{"compound": "monoclinic Ba2SrTi3O9", "space_group": "Pm", "system": "N substituting for O (site 1 of 9), N doping level: 11.1%", "method": "PBE", "lattice parameter along the a axis [angstrom]": 3.971, "b [angstrom]": 3.922, "cell parameter along the c axis [angstrom]": 13.08, "average nearest-neighbor distance at the doped site [angstrom]": 2.021, "change in average atomic volume [%]": 3.822}
{"compound": "TaSiC2", "space_group": "P3m1", "method": "PBE", "lattice parameter along the a axis [angstrom]": 3.219, "cell parameter along the c axis [angstrom]": 16.66}
{"compound": "β-indium monoselenide", "system": "Ge substituting for In, 1 in every 16 substituted", "method": "PBE+D3(BJ)", "lattice parameter along the a axis [angstrom]": 4.031, "cell parameter along the c axis [angstrom]": 16.79, "doped-site bond distance d_avg, averaged over the 4 nearest neighbours [angstrom]": 2.619, "change in average atomic volume [%]": -0.504}
{"compound": "trigonal WMoSe2Te2", "space_group": "P3m1", "method": "PBE+D3(BJ)", "lattice parameter along the a axis [angstrom]": 3.387, "cell parameter along the c axis [angstrom]": 13.21}